At the rev-vdW-DF2 level, Y on the Sr site (Y_Sr) in SrPt2 [Fd-3m] (1 in 8) shows an electronic density of states near the Fermi level (within about 0.4 eV) of 0.593 states/eV per atom.
According to DFT-PBE, Mn on the W site (Mn_W) in WMoN2 [P63/mmc] (1 in 8) has an electronic density of states near the Fermi level (within about 0.4 eV) of 0.417 states/eV per atom, a spin polarization near the Fermi level of 0.97 %, a total spin magnetic moment of the cell of 2.63 μB and a largest on-site spin moment of 2.841 μB.
According to DFT-PBE, Au on the Pt site (Au_Pt) in HfPtSi2 [Pmc21] (under -1.2% of biaxial strain in the (010) plane (on the ordered crystal's own axes), 12.5% Au) (remark: doubtful: the average over energy may be far from the value at the Fermi level itself, and can even change the other way) has an electronic density of states near the Fermi level (within about 0.4 eV) of 0.464 states/eV per atom.
At the DFT-PBE level, Si on the Be site (Si_Be) (6-fold site) in Be5Au [F-43m] (2.5% Si) shows an electronic density of states near the Fermi level (within about 0.4 eV) of 0.172 states/eV per atom.